Calculated properties

At the r2SCAN level, cubic strontium nickel tungstate in Fm-3m shows a net magnetization of 0.20 μ_B/atom.

At the PW91 level, CsFe2As2 in I4/mmm shows a net magnetization of 0.35 μ_B/atom.

At the LDA level, beta-cobalt shows a net magnetization of 1.57 μ_B/atom. As measured, Co (Fm-3m) has a saturation moment per atom of 1.753 μB (fcc, 0 K).

According to PBE, Co3Ir2 in C2/m has a net magnetization of 1.09 μ_B/atom.

At the LDA level, an ultrathin sheet of 1T-chromium ditelluride (1-layer) shows a net magnetization of 0.79 μ_B/atom.

At the vdW-DF level, a thin (110)-oriented layer of nickel monoaluminide (~12 Å thick, outermost Al replaced by Fe) shows a net magnetization of 0.59 μ_B/atom.

At the PBE+D3(BJ) level, manganese thiogallate in R3m shows a net magnetization of 0.62 μ_B/atom.

At the RPBE level, Mg2Cr2P2BrCl in Cmm2 shows a net magnetization of 1.00 μ_B/atom.

At the LDA level, an ultrathin sheet of SnVS4 in P2/m (1-layer) shows a net magnetization of 0.10 μ_B/atom.

At the PBEsol level, Cu2Co3(001) surface in C2/m (film thickness 11.8 Å) shows a net magnetization of 0.97 μ_B/atom.

According to PBE, the (11-20) surface of CoCu in P-6m2 (6.2 Å film) has a net magnetization of 0.88 μ_B/atom.

According to PBE, Al4AuCoMn2 in Pmmm has a net magnetization of 0.56 μ_B/atom.

At the PBEsol level, NiCoFe(010) surface in Imm2 (film thickness 7.0 Å) shows a net magnetization of 1.70 μ_B/atom.

According to r2SCAN+D3(BJ)-ATM, AlVLi2O4(100) surface in Pmmn (film thickness 10.1 Å) has a net magnetization of 0.25 μ_B/atom.

According to PBE, CoPtFeMn(110) surface in P4mm (film thickness 6.1 Å) has a net magnetization of 2.25 μ_B/atom.

At the PBE level, a (111)-oriented surface of awaruite (FeNi3) (film thickness 4.1 Å) shows a net magnetization of 1.21 μ_B/atom.

According to PBE+D3(BJ), an ultrathin sheet of TiNiCl6 in R3 (thickness of 2 layers) has a net magnetization of 0.25 μ_B/atom.

According to PBE, Al2Co(10-10) surface in P-3m1 (film thickness 4.8 Å) has a net magnetization of 0.47 μ_B/atom.

According to r2SCAN, CoTi in P4/mmm has a net magnetization of 0.44 μ_B/atom.

At the PBE level, CoNiAl2 in P4/mmm shows a net magnetization of 0.14 μ_B/atom.

At the PW91 level, a (100) film of VO2 (about 11 Å thick, with S for the outermost O) shows a net magnetization of 0.33 μ_B/atom.

According to PBE, Ni6CoPt in P4/mmm has a net magnetization of 0.78 μ_B/atom.

According to r2SCAN+D3(BJ), NdOI in P4/nmm has a net magnetization of 1.00 μ_B/atom.

According to r2SCAN, a thin (110)-oriented layer of AgAu5 (roughly 8 Å in thickness, a {210} face of the cubic parent, outermost gold substituted with nickel) has a net magnetization of 0.19 μ_B/atom.